Simulation summary

Q: What does HSE give for Mg$_2$Cd$_4$S$_4$TeSe (Cm, No. 8)?
A: The energy of formation is -0.92 eV per atom.

Task: estimate the HSE12 result for the (100) surface of BaCu2GaS4 (I-42m) (15.8 Å film) (remark: doubtful: the cell's symmetry or starting geometry may have kept it from a lower structure).
Answer: density of states within about 0.2 eV of the Fermi level 0.380 states/eV per atom

Q: What does HSE give for Cu21SiGe2 (Immm)?
A: The density of states within about 0.4 eV of the Fermi level is 0.206 states/eV per atom and the energy of mixing from Cu7Si and Cu7Ge in the Fm-3m structure is -0.393 meV/atom.

Task: estimate the rVV10 result for CoSb2O3Br2 (P-1) (remark: not the ground state).
Answer: net moment 0.38 μB per atom

Q: What does HSEsol give for Al substituting for Ir in CuNiIrS4 (Imma) (1 in 4) (remark: doubtful: the average over energy may be far from the value at the Fermi level itself, and can even change the other way)?
A: The density of states within about 0.4 eV of the Fermi level is 0.168 states/eV per atom.

Task: estimate the GGA-PBEsol result for KTlS$_3$ (Cc, No. 9).
Answer: lattice constant a 7.049 Å, lattice constant b 10.10 Å and lattice constant c 7.137 Å

Q: What does DD-RSH-CAM give for NaNiO$_6$I (P312, No. 149)?
A: The calculated widest gap near the Fermi level is 4.549 eV and the calculated gap between filled and empty levels is 4.549 eV.

Task: estimate the HSE result for the point defect Bi$_{\mathrm{Se}}$ in FrScSe$_2$ (P6$_3$/mmc, No. 194) (1-in-16 replacement).
Answer: calculated widest gap near the Fermi level 1.071 eV and calculated gap between filled and empty levels 0.000 eV

Task: estimate the r²SCAN result for CaW2B6 (Immm).
Answer: density of states within about 0.4 eV of the Fermi level 0.264 states/eV per atom

Task: estimate the GGA-PBEsol result for VGaO$_3$(010) surface (Cmcm, No. 63) (slab thickness = 12.1 Å) (remark: not the ground state).
Answer: net moment 0.40 μB per atom

Task: estimate the DD-r²SCANH result for Ba2CaPd3O6 (Fmmm).
Answer: calculated widest gap near the Fermi level 3.583 eV and calculated gap between filled and empty levels 3.583 eV

Task: estimate the EV93 result for Cu$_5$In(100) surface (Cmmm, No. 65) (slab thickness = 5.7 Å).
Answer: work function 3.76 eV